individual Ru atom on an uncovered MgO(100) substrate | r2SCAN+rVV10 | nearest-neighbor O distance at the lowest-energy site 1.95 angstrom | adatom z coordinate at its ground-state site, with the clean surface's topmost atom at z = 0 1.99 angstrom | Bader charge at the most stable site -0.23 e | abs(μ_spin) on the adatom (Hirshfeld, lowest site) 1.90 μB
lone Au adatom on TiN(111) with O filling all the sites that the next N layer would occupy | r2SCAN+rVV10 (remark: the adatom is metastable, as it's lower once it enters or rearranges the surface; an idealized termination) | nearest-neighbor O distance at the lowest-energy site 2.11 angstrom | adatom z coordinate at its ground-state site, with the clean surface's topmost atom at z = 0 2.17 angstrom | Bader charge at the most stable site 0.23 e | abs(μ_spin) on the adatom (Hirshfeld, lowest site) 0.44 μB
single Cu adatom on bare α-quartz SiO2(0001), closed by siloxane bridges | r2SCAN+rVV10 | dTS(ad–O), shortest, lowest-barrier hop 2.92 angstrom | vertical distance above the clean surface's outermost atom at the saddle of the minimum-barrier hop 2.46 angstrom | Bader charge in the transition state (TS) of the easiest hop 0.04 e | unsigned Hirshfeld spin moment of the adatom in the transition state for the easiest hop 0.88 μB
one Mo atom coadsorbed with 0.25 monolayer of O on Ru(0001) | r2SCAN+rVV10 (remark: the slab's magnetism may be an artefact; the added element's arrangement is assumed) | dTS(ad–O), shortest, lowest-barrier hop 1.83 angstrom | vertical distance above the clean surface's outermost atom at the saddle of the minimum-barrier hop 0.79 angstrom | Bader charge in the transition state (TS) of the easiest hop 1.44 e | unsigned Hirshfeld spin moment of the adatom in the transition state for the easiest hop 0.19 μB
isolated platinum adatom on the clean (0001) face of alpha-phase Al₂O₃ | r2SCAN+rVV10 (remark: the program warned about an electronic state) | dTS(ad–O), shortest, lowest-barrier hop 2.24 angstrom | vertical distance above the clean surface's outermost atom at the saddle of the minimum-barrier hop 1.88 angstrom | Bader charge in the transition state (TS) of the easiest hop -0.18 e | unsigned Hirshfeld spin moment of the adatom in the transition state for the easiest hop 0.03 μB
Cu self-adatom on Cu(111) in the presence of 0.25 ML O | r2SCAN+rVV10 (remark: the added element's arrangement is assumed) | dTS(ad–O), shortest, lowest-barrier hop 1.95 angstrom | vertical distance above the clean surface's outermost atom at the saddle of the minimum-barrier hop 0.77 angstrom | Bader charge in the transition state (TS) of the easiest hop 0.46 e | unsigned Hirshfeld spin moment of the adatom in the transition state for the easiest hop 0.00 μB